Computed values

r2SCAN meta-GGA predicts that TiMnSb(001) surface (#62) (t<sub>film</sub> = 11.7 Å) (remark: doubtful) has a work function of 4.2 eV.